{"formula": "La2CoHfO6", "sg": "P21/c", "xc": "r2SCAN+U", "OH* binding free energy ΔG_OH [eV]": -0.04, "OER overpotential [V]": 0.45, "ΔG(OH* → O*) [eV]": 1.63, "unsigned offset of the step free energy ΔG(OH → O) from 1.6 eV [eV]": 0.03}
{"formula": "Sr4U2O9", "sg": "P21/c", "xc": "r2SCAN+U", "OH* binding free energy ΔG_OH [eV]": -0.66, "OER overpotential [V]": 1.56, "ΔG(OH* → O*) [eV]": 0.56, "unsigned offset of the step free energy ΔG(OH → O) from 1.6 eV [eV]": 1.04}
{"formula": "Sr2Cu(BO3)2", "sg": "P21/c", "xc": "DFT-r2SCAN", "OH* binding free energy ΔG_OH [eV]": 0.90, "OER overpotential [V]": 1.10, "ΔG(OH* → O*) [eV]": 2.33, "unsigned offset of the step free energy ΔG(OH → O) from 1.6 eV [eV]": 0.73}
{"formula": "orthorhombic Ni3CoO4", "sg": "Cmmm", "xc": "r2SCAN+U", "OH* binding free energy ΔG_OH [eV]": 1.39, "OER overpotential [V]": 0.59, "ΔG(OH* → O*) [eV]": 1.82, "unsigned offset of the step free energy ΔG(OH → O) from 1.6 eV [eV]": 0.22}
{"formula": "FeCrO(PO4)", "sg": "Pnnm", "xc": "r2SCAN+U", "OH* binding free energy ΔG_OH [eV]": 0.43, "OER overpotential [V]": 0.32, "ΔG(OH* → O*) [eV]": 1.52, "unsigned offset of the step free energy ΔG(OH → O) from 1.6 eV [eV]": 0.08}
{"formula": "wurtzite manganese(II) oxide", "sg": "P6_3mc", "xc": "r2SCAN+U", "OH* binding free energy ΔG_OH [eV]": 0.44}
{"formula": "orthorhombic Ba3Ag2O5", "sg": "Cmcm", "xc": "DFT-r2SCAN", "OH* binding free energy ΔG_OH [eV]": 1.63, "OER overpotential [V]": 0.47, "ΔG(OH* → O*) [eV]": 1.36, "unsigned offset of the step free energy ΔG(OH → O) from 1.6 eV [eV]": 0.24}
{"formula": "perovskite CaMoO3", "xc": "r2SCAN+U", "OH* binding free energy ΔG_OH [eV]": -0.59, "OER overpotential [V]": 1.42, "ΔG(OH* → O*) [eV]": 0.59, "unsigned offset of the step free energy ΔG(OH → O) from 1.6 eV [eV]": 1.01}